DFT results

[r²SCAN] Sc₄GaTeSe₂ [P2/m, monoclinic]: mean atoms-in-molecules (AIM) basin volume for Sc = 12.0 Å³, mean atoms-in-molecules (AIM) basin volume for Ga = 31.1 Å³, mean atoms-in-molecules (AIM) basin volume for Te = 35.4 Å³, mean atoms-in-molecules (AIM) basin volume for Se = 30.6 Å³
[r²SCAN] Ba₃Pt₂Zn₄ [C2/m, monoclinic]: mean atoms-in-molecules (AIM) basin volume for Ba = 27.9 Å³, mean atoms-in-molecules (AIM) basin volume for Pt = 32.6 Å³, mean atoms-in-molecules (AIM) basin volume for Zn = 23.0 Å³
[r²SCAN] Ba₆SnGe₂ [Immm, orthorhombic]: mean atoms-in-molecules (AIM) basin volume for Ba = 36.4 Å³, mean atoms-in-molecules (AIM) basin volume for Sn = 68.5 Å³, mean atoms-in-molecules (AIM) basin volume for Ge = 41.2 Å³
[r2SCAN+rVV10] Fr₃RbTe₂ [P4̄m2, tetragonal]: mean atoms-in-molecules (AIM) basin volume for Fr = 48.5 Å³, mean atoms-in-molecules (AIM) basin volume for Rb = 34.1 Å³, mean atoms-in-molecules (AIM) basin volume for Te = 66.7 Å³
[r²SCAN] Ti6RuZn5 [Cmmm]: mean atoms-in-molecules (AIM) basin volume for Ti = 11.3 Å³, mean atoms-in-molecules (AIM) basin volume for Ru = 23.3 Å³, mean atoms-in-molecules (AIM) basin volume for Zn = 17.9 Å³
[r²SCAN] VW₅Al₂ [P4̄m2, tetragonal]: mean atoms-in-molecules (AIM) basin volume for V = 10.6 Å³, mean atoms-in-molecules (AIM) basin volume for W = 19.2 Å³, mean atoms-in-molecules (AIM) basin volume for Al = 6.8 Å³
[r²SCAN] Mg5PtAu6 [Immm]: mean atoms-in-molecules (AIM) basin volume for Mg = 5.5 Å³, mean atoms-in-molecules (AIM) basin volume for Pt = 21.5 Å³, mean atoms-in-molecules (AIM) basin volume for Au = 25.9 Å³
[r2SCAN+rVV10] KCdGeAs₂ [P1̄, triclinic]: mean atoms-in-molecules (AIM) basin volume for K = 21.8 Å³, mean atoms-in-molecules (AIM) basin volume for Cd = 22.1 Å³, mean atoms-in-molecules (AIM) basin volume for Ge = 18.8 Å³, mean atoms-in-molecules (AIM) basin volume for As = 33.5 Å³